Relaxed structures from a DFT study of these cases:
- interstitial O in Pd2Al3 (P-3m1)
- interstitial O next to a vacancy of Al in Pd2Al3 (P-3m1)
- off-center O on Pd's site in Pd2Al3 (P-3m1)
- O at a vacancy of Pd near Pd on Al's site in Pd2Al3 (P-3m1)

They can include metastable forms and reference structures, such as a clean host or a free molecule. Learned potentials proposed many of the starting structures, and made any amorphous part.

A periodic cell (Al107OPd72), relaxed in r2SCAN:
180
Lattice="0 0 -15.4877 12.6541 7.3058 -5.1626 0 -14.6116 -5.1626" pbc="T T T"
Al 10.683 -6.01 -23.932
Pd 4.221 -9.735 -21.468
Pd 6.331 -6.092 -21.455
Pd 8.468 -2.44 -21.471
Pd 10.534 1.244 -21.471
Pd 10.404 -6.185 -21.434
Al 10.675 -3.729 -21.004
Al 4.214 -7.307 -20.632
Al 8.411 -7.327 -20.577
Al 6.374 -3.664 -20.634
Pd 4.208 -12.18 -19.841
Pd 6.316 -8.53 -19.835
Pd 8.535 -4.842 -19.823
Pd 10.527 -1.234 -19.832
Al 10.861 -6.113 -18.868
Al 1.971 -13.316 -18.77
Al 0 -9.896 -18.754
Al 4.195 -9.753 -18.82
Al 2.116 -6.073 -18.832
Al 6.376 -6.062 -18.824
Al 4.229 -2.439 -18.826
Al 8.443 -2.446 -18.828
Al 6.331 1.212 -18.826
Al 10.545 1.205 -18.83
Al 8.42 4.861 -18.829
Pd 0 -12.175 -17.277
Al 2.1 -8.478 -17.329
Al 6.312 -8.532 -17.321
Al 10.546 -8.506 -17.324
Al 4.237 -4.873 -17.324
Al 8.502 -4.887 -17.334
Al 6.334 -1.22 -17.321
Al 10.501 -1.204 -17.31
Al 8.437 2.431 -17.318
Al 10.485 6.054 -17.339
Pd 4.186 -9.746 -16.308
Pd 8.426 -9.743 -16.304
Pd 2.12 -6.062 -16.308
Pd 6.335 -6.094 -16.306
Pd 10.538 -6.087 -16.288
Pd 0 -2.437 -16.31
Pd 4.223 -2.435 -16.301
Pd 8.435 -2.437 -16.297
Pd 2.136 1.204 -16.308
Pd 6.328 1.218 -16.3
Pd 10.543 1.229 -16.301
Pd 8.428 4.859 -16.294
Pd 0 -9.589 -16.23
Al 0 -14.511 -15.991
Al 1.979 -11.035 -15.842
Al 6.28 -10.97 -15.471
Al 4.217 -7.311 -15.489
Al 8.43 -7.313 -15.49
Al 0 -7.237 -15.508
Al 6.329 -3.658 -15.501
Al 10.535 -3.652 -15.467
Al 2.114 -3.637 -15.48
Al 4.219 0.001 -15.473
Al 8.436 0.003 -15.481
Al 6.318 3.647 -15.473
Al 10.549 3.666 -15.477
Pd 4.119 -12.148 -14.661
Pd 2.127 -8.54 -14.669
Pd 6.322 -8.531 -14.684
Pd 4.221 -4.874 -14.68
Pd 8.428 -4.872 -14.679
Pd 0 -4.848 -14.68
Pd 2.112 -1.206 -14.683
Pd 6.33 -1.217 -14.676
Pd 10.554 -1.217 -14.687
Pd 8.437 2.435 -14.672
Pd 10.599 6.099 -14.681
Al 1.794 -13.419 -13.705
Al 4.211 -9.752 -13.666
Al 8.425 -9.745 -13.663
Al 0 -9.493 -13.656
Al 2.109 -6.101 -13.667
Al 6.323 -6.094 -13.663
Al 10.528 -6.096 -13.655
Al 0 -2.408 -13.665
Al 4.234 -2.444 -13.667
Al 8.437 -2.438 -13.66
Al 6.329 1.215 -13.661
Al 10.547 1.223 -13.661
Al 8.463 4.877 -13.661
O 0 -12.816 -13.611
Al 4.152 -12.193 -12.171
Al 6.32 -8.525 -12.159
Al 10.536 -8.524 -12.157
Al 0 -4.863 -12.164
Al 4.217 -4.875 -12.155
Al 8.431 -4.873 -12.155
Al 2.17 -1.252 -12.177
Al 6.328 -1.22 -12.152
Al 10.548 -1.21 -12.158
Al 4.248 2.415 -12.166
Al 8.426 2.439 -12.153
Al 2.153 -8.51 -12.148
Al 0 -12.152 -11.96
Pd 0 -9.76 -11.186
Pd 0 -2.432 -11.162
Pd 4.219 -9.742 -11.135
Pd 8.431 -9.74 -11.138
Pd 2.111 -6.077 -11.138
Pd 6.326 -6.088 -11.137
Pd 10.519 -6.102 -11.145
Pd 4.226 -2.447 -11.132
Pd 8.433 -2.43 -11.143
Pd 2.25 1.121 -11.109
Pd 6.323 1.214 -11.13
Pd 10.539 1.219 -11.137
Al 2.119 -10.957 -10.305
Al 0 -7.302 -10.343
Al 4.218 -7.303 -10.318
Al 8.435 -7.304 -10.31
Al 6.336 -3.659 -10.31
Al 2.105 -3.64 -10.315
Al 10.54 -3.647 -10.343
Al 4.243 -0.021 -10.252
Al 8.44 -0.001 -10.306
Al 10.537 3.653 -10.335
Pd 0 -12.179 -9.466
Pd 2.1 -8.523 -9.524
Pd 6.324 -8.523 -9.513
Pd 10.542 -8.512 -9.52
Pd 0 -4.868 -9.521
Pd 4.217 -4.871 -9.51
Pd 8.446 -4.874 -9.516
Pd 2.055 -1.207 -9.519
Pd 6.338 -1.224 -9.51
Pd 10.555 -1.221 -9.515
Pd 8.417 2.441 -9.518
Pd 10.539 6.08 -9.516
Al 0 -9.73 -8.503
Al 4.217 -9.744 -8.497
Al 2.107 -6.083 -8.499
Al 6.325 -6.091 -8.499
Al 0 -2.419 -8.504
Al 4.191 -2.428 -8.499
Al 8.459 -2.447 -8.495
Al 6.279 1.244 -8.499
Al 10.538 1.233 -8.507
Al 0 -12.173 -7.003
Al 2.106 -8.516 -6.995
Al 6.326 -8.525 -6.989
Al 0 -4.866 -6.995
Al 4.228 -4.867 -6.99
Al 8.406 -4.89 -7.003
Al 2.108 -1.2 -6.999
Al 6.342 -1.226 -6.996
Al 10.554 -1.173 -7.004
Al 8.417 2.433 -6.999
Pd 0 -9.706 -5.985
Pd 2.115 -6.087 -5.975
Pd 0 -2.436 -5.975
Pd 4.228 -2.437 -5.979
Pd 2.116 1.219 -5.963
Pd 6.319 1.212 -5.98
Al 2.114 -10.953 -5.18
Al 2.117 -3.653 -5.172
Al 4.224 -0.007 -5.165
Al 8.437 -0.005 -5.164
Al 6.325 3.648 -5.175
Al 10.54 3.669 -5.155
Al 0 -7.304 -5.143
Al 0 -0.012 -5.135
Pd 0 -12.172 -4.523
Pd 2.099 -8.527 -4.352
Pd 0 -4.868 -4.357
Pd 4.237 -4.865 -4.355
Pd 2.115 -1.226 -4.354
Pd 6.332 -1.225 -4.359
Pd 4.226 2.434 -4.354
Pd 8.434 2.432 -4.355
Al 0 -2.433 -3.339
Al 2.126 1.21 -3.329
Al 0 -4.859 -1.838
Al 2.118 -1.219 -1.832
Al 4.224 2.433 -1.83
Al 0 -0.005 -0.024
